crystal	symmetry	system	theory	remark	result	expt.
CrSnO₂	P6₃/mmc	-	PBEsol+SOC	-	largest on-site spin moment 2.834 Bohr magnetons; largest absolute orbital contribution to an atom's magnetic moment 0.036 Bohr magnetons	-
ScPtCu	Cmcm	-	PBEsol	-	intrinsic resistivity at 300 K 21.5 μΩ-cm	-
wurtzite gallium(III) phosphide	-	+1.5% isotropic strain within the (112̄0) plane	r2SCAN	-	elastic strain energy 5.503 meV/atom; half-trace of the in-plane stress tensor (compression negative) 2.849 GPa	-
ordered Mg₀.₂₅Cd₀.₇₅S	I4̄2m	-	r2SCAN	-	formation energy per atom -1.04 eV per atom	-
ZrSi₃C₄	P4̄m2	-	PBEsol	-	effective mass of electrons 0.49 m0	-
GeNb₂GaSb₂	P4̄m2	-	HSE06	-	lowest zone-center optical phonon frequency (negative if imaginary) 111.5 cm^-1	-
spinel CdIn2O4	Fd-3m	+1% biaxial strain in the (110) plane	PBEsol	doubtful	mean electronic dielectric constant ε∞ 5.120; directionally averaged long-wavelength refractive index 2.263	-
CaHN	I4mm	-	r2SCAN	doubtful: two programs disagree under PBEsol	birefringence (ne − no) -0.036	-
BaMgCu₂P₂	P3̄m1	+0.5% isotropic strain within the (112̄0) plane	r2SCAN	-	lattice strain perpendicular to the (112̄0) planes -0.261 %	-
Cd₂CuZnO₄	P4̄2m	-	PBEsol	-	Voigt-Reuss-Hill Poisson ratio ν_VRH 0.396; polycrystalline longitudinal sound velocity 3.785 km/s; aggregate shear-wave velocity VS 1.569 km/s; Debye characteristic temperature from elastic data 223.7 K	-
TaV₃Si₂C₂	P3m1	-	MACE-MPA-0 (machine-learned potential)	without LO-TO splitting	highest phonon wavenumber at q = 0 (without LO–TO splitting) 517 cm^-1	-
SbPO₄ (antimony(III) phosphate)	Cmcm	-	HSE06	-	calculated density 4.230 g/cm^3; avg. NN distance rNN 1.634 Å; cell parameter a 6.852 Å; length of lattice vector b 6.653 Å; c-axis length 7.466 Å	SbPO4 (P21/m): density = 4.45 g/cm³ (X-ray density)
Sr2ScNbO6	Fm-3m	-	r2SCAN	without LO-TO splitting	highest phonon wavenumber at q = 0 (without LO–TO splitting) 860 cm^-1	-
BiCuO₄	Cmmm	+0.5% isotropic strain within the (001) plane	HSE06	-	lowest zone-center optical phonon frequency (negative if imaginary) -438.0 cm^-1	-
CuGaSn	F-43m	-	PBEsol	-	cell volume per atom 18.7 Å^3/atom	-
Ta2W2Mo	I4mm	-	MACE-MPA-0 (machine-learned potential)	-	lowest zone-center optical phonon frequency (negative if imaginary) 91.48 cm^-1	-
CaAg₂Te₂	P3̄m1	-	r2SCAN	without LO-TO splitting	highest phonon wavenumber at q = 0 (without LO–TO splitting) 176 cm^-1	-
Se (elemental selenium)	P3₂21	-	HSE06+D3	-	calculated minimum vertical band gap 2.350 eV	Se (β, P21/c): band gap = 1.74 eV
CaY2O4	Fd-3m	-	r²SCAN+D3(BJ)	-	max. Γ phonon freq. (computed cell) 566.8 cm^-1	-
hexagonal niobium diboride	-	-	PBEsol	-	ρ × λ parallel to the c axis 5.831 10⁻¹⁶ Ω m²	-
Cs2CaH2F2	I4/mmm	at 2 GPa	PBE0+SOC	-	calculated bandgap 5.30 eV	-
V₄CrFe	P4/mmm	+2% isotropic strain within the (001) plane	PBEsol	-	DOS within ~0.2 eV of EF 0.716 states/eV per atom; elastic strain energy 12.72 meV/atom; half-trace of the in-plane stress tensor (compression negative) 8.397 GPa	-
Cd₅ZnTe₄Se₂	Cm	-	PET-OMat-S (machine-learned potential)	-	Debye characteristic temperature from elastic data 170.8 K	-
Be₄S₃O	P4̄3m	in the Be₄Se₃O lattice	HSE06	-	calculated minimum vertical band gap 3.575 eV	-